Formula; Symmetry; Case; Functional; Remark; Result
isolated neutral Ar–Sr atom pair; -; lowest-lying state found, classical elastic scattering, repulsive part of the interaction, vs. relative kinetic energy; scalar-relativistic ωB97M-V; not checked against measurements; "momentum-transfer cross section (at 100 eV) 4.54 Å²; momentum-transfer cross section (at 300 eV) 2.57 Å²; momentum-transfer cross section (at 1000 eV) 1.21 Å²; momentum-transfer cross section (at 3000 eV) 0.578 Å²"
a-InGaZnO4 (low density, 5.53 g/cc); -; "O atom (bonded to 3 In and 1 Zn; 2.51 Å from the defect) at interstitial H (charge -1; as H on metal; nearest metals In at 1.8 Å, In at 2.0 Å, In at 3.3 Å, Zn at 3.4 Å and Ga at 3.4 Å)"; r²SCAN; "not checked against measurements; a learned potential made the glass; usually not the lowest form at this charge; without the cell's charged background, about 0.2 eV higher per unit of positive charge; with the core hole its sign may differ"; "initial-state O 1s binding-energy shift (relative to its element's mean in the defect-free film) -0.05 eV; initial-state O 1s binding-energy shift (relative to the same atom without the defect) -0.10 eV"
amorphous In-Ga-Zn oxide (In:Ga:Zn = 4:1:1); -; "O atom (neighbours Ga at 1.85 Å (which has 4 O), Zn at 1.97 Å (4 O), Zn at 2.05 Å (4 O), Zn at 2.24 Å (4 O); H at 1.86 Å; 1.87 Å from the defect) at interstitial H (charge 0; as H on metal; nearest metals Zn at 1.8 Å, Zn at 2.3 Å, Zn at 2.3 Å, Ga at 2.3 Å and Ga at 2.5 Å)"; LAK on r²SCAN geometries; "a learned potential made the glass; the structure isn't a minimum in HSE06; this form is never the stable one in HSE06"; "isotropic ¹⁷O hyperfine coupling -82.0 MHz; principal ¹⁷O hyperfine value (smallest in size) -48.0 MHz; principal ¹⁷O hyperfine value (middle in size) -48.0 MHz; principal ¹⁷O hyperfine value (largest in size) -149 MHz"
HCN adsorbed on Si-terminated C49-TiSi2(021) (axes a < c < b); -; -; detailed balance with unit sticking on optB88-vdW//rev-vdW-DF2; the same calculation in rev-vdW-DF2 missed its lab check on binding energies; "log10 of the desorption rate constant in s⁻¹ (200 °C) -2.6; log10 of the desorption rate constant in s⁻¹ (300 °C) 0.8; log10 of the desorption rate constant in s⁻¹ (400 °C) 3.2"
V_O near the a-HfO2/a-Al2O3 interface; -; 0.9 Å into the amorphous HfO2 from interface 1, total charge 0, reaction: among the atoms of the O vacancy + H2, a step that breaks Hf-H, Hf-H and Al-H and forms Hf-H, Hf-H and Al-H; HISS; "one path at one site in one model; a more direct path may be much lower; not checked against measurements"; "forward barrier 1.88 eV; reverse barrier 1.88 eV"
CuAl2; I4/mcm; I bound to the Cu vacancy, 3 Cu and 10 Al neighbouring I, after migration of one Al from its own sublattice to that of Cu; r²SCAN; rough, from a coarse k-mesh; relaxation volume 25.3 Å³
adsorbed SiI3OCH(CH2N(CH3)2)(CH3) on the Si-terminated NiSi2(111) surface; -; -; rev-vdW-DF2; this method missed its lab check; "adsorption energy (negative if bound) -1.37 eV; formation energy (against CH4(g), NH3(g), H2O(g), SiH4(g), HI(g) and H2(g)) 0.27 eV"
CuSe2; Pnnm; r2SCAN-optimized geometry with lattice parameters c < a < b; HSE06 + Boltzmann transport with a constant mean free path; the same calculation in r2SCAN missed its lab check; "ordinary weak-field Hall coefficient at 295 K (negative if electron-like) (field along a) 1.28 ×10⁻¹⁰ m³/C; ordinary weak-field Hall coefficient at 295 K (negative if electron-like) (field along b) 1.78 ×10⁻¹⁰ m³/C; ordinary weak-field Hall coefficient at 295 K (negative if electron-like) (field along c) 3.44 ×10⁻¹⁰ m³/C; ordinary weak-field Hall coefficient at 295 K (negative if electron-like) (averaged over directions) 2.17 ×10⁻¹⁰ m³/C"
aqueous cleavage of the Si-N bond of Si(NHSiH3)3-NH2 (a cluster model of silicon nitride) by water (helped by acetic acid); -; 3 extra explicit H2O, [etchant] = 1 M, associative pathway; PBE0-D3(BJ)/SMD//B3LYP-D4; "this method missed its lab check; ωB97M-V's Si-N barriers are far below those from measured etch rates"; "Gibbs energy barrier at 25 °C (largest rise from the reactants or any minimum reached first) 51.5 kJ/mol; log10 of the Eyring rate per bond in s⁻¹ (25 °C, 1 mol/L of etchant) 3.8"
Si(100)-(2×1)-H phase with all dimers doubly occupied as H–Si–Si–H; -; "band of the skeletal bend at Si bonded to C, two O and Si (mixed with the skeletal bend at CH2 bonded to two C; the lower in wavenumber of 2 such; one mode per cell) at the reacting site after the step Si-H* + Si(nPr)(OMe)3 → Si-Si(nPr)(OMe)2* + MeOH, slab model with a cell area of 1.2 nm²"; rev-vdW-DF2; "the product may have lower forms; less sure, as it couples to atoms that were held"; harmonic wavenumber 293 cm-1
unmodified molybdenum (110); -; ordered monolayer of the phosphonic acid C12H24F3O3P (R-PO(OH)2 → RPO3H* + ½ H2, R = 12,12,12-trifluorododecyl), areal density 3.58 nm⁻², 1-molecule supercell; rev-vdW-DF2; not checked against measurements; "reaction energy per molecule (from the uncoated surface and the gas, negative if favourable) -3.68 eV; reaction energy per area (from the uncoated surface and the gas, negative if favourable) -13.2 eV/nm²; work function of the uncoated surface 4.86 eV"
wz-AlN with O impurities on 6.25% of anion lattice sites, compensated by vacancies on 2.08% of cation lattice sites; -; (0001)-oriented film, -3% biaxial strain, Al47N45O3 supercell; LDA; the same calculation in r2SCAN+rVV10 missed its lab check; electromechanical coupling kt² 3.4 %
T-phase (P42/nmc) ZrO2 (100) film with 8 layers of metal ions and vacuum on both sides; -; planes indexed in a 3.6 × 3.6 × 5.2 Å lattice, strained by +3% along both in-plane axes, bare surfaces; r²SCAN+rVV10; "not checked against measurements; the film left that phase as it relaxed, and what it became depends on the search"; "excess energy per surface area (mean of both faces, relative to the equally strained crystal) 1.559 J/m²; energy relative to the bulk monoclinic (P21/c) phase without strain 593.4 meV per cation; magnitude of the difference between its faces' vacuum levels 0.00 eV"
La3Al; Pm-3m; r2SCAN structure; r²SCAN + Boltzmann transport with a constant relaxation time; "this method missed its lab check on Hall coefficients for a constant mean free path; the lattice has imaginary phonons at 295 K in one or more functionals"; ordinary weak-field Hall coefficient at 295 K (negative if electron-like) -0.788 ×10⁻¹⁰ m³/C
O-site N dopant in amorphous InGaZnO (In/Ga/Zn = 3/1/2); -; charge state q = 0, N with In neighbors at 2.11 Å, 2.13 Å and 2.15 Å; r²SCAN; a learned potential made the glass; Bader charge of that N -1.08 e
gas-phase dissociation IrCp(CO)(SMe2) → IrCp(SMe2) + CO; -; -; r²SCAN-D4//ωB97X-D3(BJ); "not checked against measurements; a ground state's spin is unsure"; bond dissociation energy at 0 K 3.18 eV
carbon-depositing step CH3C* → CH3* + C* on silicon-terminated TaSi2(10-12); -; -; RPBE//rev-vdW-DF2; the surface itself rearranges; activation barrier from the adsorbed reactant 2.06 eV
gas-phase reaction AsH2(tBu) → AsH(tBu) + H; -; -; ωB97M-V//PBE0-D3(BJ); -; "bond dissociation enthalpy at 298 K 306.2 kJ/mol; Gibbs energy of reaction at 298 K and 1 bar 271 kJ/mol; Gibbs energy of reaction at 500 K and 1 bar 246 kJ/mol; Gibbs energy of reaction at 700 K and 1 bar 220 kJ/mol"
dissociative ionization of gaseous InF(OH)2 to InF(OH)⁺ + OH + 2e⁻ by electron impact; -; -; ωB97M-V//ωB97X-D3(BJ); not checked against measurements; thermochemical threshold energy at 0 K 11.79 eV
(0001) face of alpha-quartz SiO2 bearing 9.7 geminal silanols per square nanometer; -; "etch step (*O)SiF3 + PF5(g) → *OPF4 + SiF4(g) (PF5 breaking the last Si-O back bond; once the site has reacted with 1 HF), lateral cell size: 1.44 nm²"; HSE06-D3(BJ)//r²SCAN+rVV10; "not checked against measurements; other bonds change too"; "reaction energy (from the separated reactants to the separated products) -0.25 eV; reaction energy (from the separated reactants to the adsorbed products, before desorption) 1.85 eV"
oxygen vacancy close to the interface between amorphous Al2O3 and (-201) β-Ga2O3; -; distance to interface 2 = 2.6 Å, in a-Al2O3, Al coordination number 3; HSE; "one site in one model; a metastable level; this method missed its lab check; includes rebonding"; "vertical level above valence band of β-Ga2O3 (charge +1 to 0) 4.93 eV; relaxation energy after the vertical transition (charge +1 to 0) 1.49 eV; vertical level above valence band of β-Ga2O3 (charge 0 to +1) 1.72 eV; relaxation energy after the vertical transition (charge 0 to +1) 1.73 eV; mass-weighted displacement ΔQ between the charge states (+1/0) 7.5 amu^½ Å"
bare W(110) slab; -; methoxo(methyl)bis(methylcyclopentadienyl)hafnium adsorbed, 1.13 nm² periodic slab model; rev-vdW-DF2//r²SCAN+rVV10; "this method missed its lab check on desorption; crowded by its periodic images; the adsorbed molecule has a nearly broken bond"; molecular adsorption energy (negative if bound) -2.56 eV
the aqueous equilibrium [Cr(H2O)6]³⁺ + C2H2N3⁻ ⇌ [Cr(C2H3N3)(OH)(H2O)4]²⁺ + H2O; -; ligand, in any protonation state: 1,2,4-triazole; r²SCAN-D4/SMD//B3LYP-D4 with no outer waters; "the same calculation in ωB97M-V/SMD missed its lab check; the method's mean absolute error on like measurements is 8.8 log units"; log10 of the binding constant at 25 °C 22.6
a-Al2SiO5; -; reaction Si-O + H2O → Si-OH + H-O of one molecule with one Si-O bond, for one 1.61 Å Si–O bond chosen for a low-energy transition state, attacked Si bonded to 4 O, leaving O bonded to 1 Si and 1 Al with a bond angle of 122°; rev-vdW-DF2 on r²SCAN+rVV10 geometries; "barely checked against measurements; a learned potential made the glass; other bonds change too; probably about 0.2 eV too low, to judge by coupled cluster on molecules; the search is unsure in glasses with a metal; the attacked bond doesn't fully break"; transition-state energy (relative to the free gas and the empty glass) -0.13 eV
amorphous Si3N4 with 4.3 NH2 and 4.3 NH per nm²; -; "reaction N-H* + HfCl4 → N-HfCl3* + HCl at a full inhibitor layer of 2,2,6,6-tetramethyl-3,5-heptanedione (enol) (bound by Hthd + NH2* → C11H19O2* + NH3; 1.7 per nm²), 1.16 nm² cell"; optB88-vdW//r²SCAN+rVV10; "not checked against measurements; its edge-sharing tetrahedra may be unusually reactive; one patch of a glass that a learned potential made; the slab has a lower form"; reaction energy (from the separated reactants to the separated products) 1.18 eV
V2AlC; P63/mmc; Si diffusion via vacancies, occupying the Al lattice site, associated with a missing Al atom; r²SCAN; this method missed its lab check; activation energy of diffusion at a fixed vacancy concentration 0.68 eV
Sn(NMe2)4 adsorbed on TiN(111), with a full layer of O in the places of the next N; -; adsorbed without dissociation, 1.08/nm²; vdW-DF2; "not checked against measurements; an idealized termination; a bond of the surface opens"; adsorption energy (negative if bound) -2.09 eV
Rh(111) (clean surface); -; N atom (bonded to 3 Rh of the surface) of adsorbed atomic N, adsorbate coverage of 1.01 per nm²; RPBE ΔSCF on r²SCAN+rVV10 geometries; not checked against measurements; core-level N 1s binding-energy shift (relative to N bonded to 3 H in gaseous NH3, after adding the adsorbate-free surface's work function) -3.10 eV
a-GaZnO (Ga:Zn = 1:1); -; "Zn atom (neighbours O at 1.93, 1.94, 1.95 and 2.05 Å; nearest metal Zn at 2.86 Å; 5.04 Å from the defect) at an O vacancy (charge +1; the missing O was bonded to 2 Ga and 1 Zn; nearest metals Ga at 1.8 Å, Zn at 2.1 Å, Ga at 2.6 Å, Zn at 3.2 Å and Ga at 3.5 Å)"; LAK on r²SCAN geometries; "not checked against measurements; a learned potential made the glass; the isotropic part lacks core polarization; this form is never the stable one in HSE06"; "isotropic ⁶⁷Zn hyperfine coupling 13.2 MHz; principal ⁶⁷Zn hyperfine value (smallest in size) 11.6 MHz; principal ⁶⁷Zn hyperfine value (middle in size) 12.5 MHz; principal ⁶⁷Zn hyperfine value (largest in size) 15.4 MHz"
wurtzite GaN alloyed with In at 8.33% of the cation sites; -; (0001)-oriented film at -1% biaxial strain, single Ga44In4N48 special quasirandom structure; r²SCAN+rVV10; -; "mean Bader charge of Ga 1.67 e; mean Bader charge of In 1.58 e; mean Bader charge of N -1.66 e"
a free-standing (101) film of 6 cation layers cut from tetragonal (P42/nmc) HfO2; -; indexed on a 3.6 × 3.6 × 5.2 Å cell, bare, doped with 1 Ta for Hf and 1 N for O per 45 Å² cell, dopants in the outermost cation layer; one-shot HSE06 on r²SCAN+rVV10 orbitals and geometries; "the same calculation in r2SCAN+rVV10 missed its lab check; the doped film is only metastable; the doped film is only metastable with the dopants in the middle"; segregation energy from the film's middle (negative if favorable) -0.494 eV per Ta
N adatom on mixed NH2/NH3-terminated GaN(0001), 3:1 NH2:NH3 on the top Ga atoms; -; coverage 0.95 per nm², reacted: N2H2 (with NH2 from the surface, on Ga); HSE06-D3//r²SCAN+rVV10; "not checked against measurements; the slab has an unscreened polarization field; other products may be lower"; reactive adsorption energy from the gas (negative if exothermic) -2.58 eV